ordered In0.25Ga0.75S in Cm, monoclinic / HSE06+D3(BJ) (remark: doubtful: it includes the strain energy of another functional's geometry) / formation energy referenced to the P63/mmc phases of GaS and InS 19.57 meV per atom